{"compound": "CNTi2", "space_group": "Pmmn", "system": "(100) surface, t_film = 4.5 Å", "method": "DFT (PBEsol)", "mean density of states in a window of roughly ±0.2 eV centred on EF [states/eV per atom]": 0.436}